Simulation summary

Q: What does PBEsol give for rhombohedral MgYRh4Sb2(11-20) (space group R-3m, no. 166) (d_slab = 11.1 Å)?
A: The work function Φ is 3.9 eV.

Task: estimate the GAM result for rhombohedral Au2AgZn4(0001) (space group R-3m, no. 166) (d_slab = 6.9 Å) (remark: doubtful).
Answer: work function Φ 4.1 eV

Task: estimate the SOGGA result for monoclinic La2Pd2Au3(001) (space group C2/m, no. 12) (d_slab = 20.1 Å).
Answer: work function Φ 4.4 eV

Task: estimate the r2SCAN result for rhombohedral Ag2Cu2In(10-11) (space group R-3m, no. 166) (d_slab = 5.0 Å) (remark: doubtful).
Answer: work function Φ 4.2 eV

Task: estimate the HSE06 result for tetragonal Pt5Al(101) (space group P4/mmm, no. 123) (d_slab = 10.8 Å).
Answer: work function Φ 5.3 eV

Q: What does SG4 give for a sheet of ZrSeTe (space group Cm) (1 layer)?
A: The work function Φ is 4.9 eV.

Task: estimate the HISS result for the (110) surface of ZrPdIn2 (space group P4/mmm) (9.1 Å film).
Answer: work function Φ 4.2 eV

Q: What does v2-sregTM give for tetragonal Sc2Ge(100) (space group P4/nmm, no. 129) (d_slab = 10.1 Å)?
A: The work function Φ is 3.4 eV.